Simulation summary

Within r2SCAN+U shifted to the HSE06 gap, NiCu2YSr2O7 [Ima2] is found to have a calculated onset energy in excess of the band gap E_g of 0.20 eV, an absorption threshold for vertical transitions at α = 10 μm⁻¹ of 2.60 eV, a 589 nm absorption coefficient due to k-conserving transitions of 0.00 per μm and a photovoltaic efficiency limit of a 0.5 μm film from direct optical transitions of 14.9 %.
RhPBr2 [P3m1] was studied in r2SCAN+rVV10 shifted to the HSE06 gap, where its calculated onset energy in excess of the band gap E_g equals 0.78 eV, its absorption threshold for vertical transitions at α = 10 μm⁻¹ equals 2.97 eV, its 589 nm absorption coefficient due to k-conserving transitions equals 0.00 per μm and its photovoltaic efficiency limit of a 0.5 μm film from direct optical transitions equals 5.7 %.
HgBi4SeS6 [C2/m] was studied in r2SCAN+rVV10 shifted to the HSE06 gap, where its calculated onset energy in excess of the band gap E_g equals 0.29 eV, its absorption threshold for vertical transitions at α = 10 μm⁻¹ equals 2.26 eV, its 589 nm absorption coefficient due to k-conserving transitions equals 4.2 per μm and its photovoltaic efficiency limit of a 0.5 μm film from direct optical transitions equals 24.2 %.
W2SrO6 [C2/m] was studied in r2SCAN+U shifted to the HSE06 gap, where its calculated onset energy in excess of the band gap E_g equals 0.10 eV, its absorption threshold for vertical transitions at α = 10 μm⁻¹ equals 2.36 eV and its photovoltaic efficiency limit of a 0.5 μm film from direct optical transitions equals 21.4 %.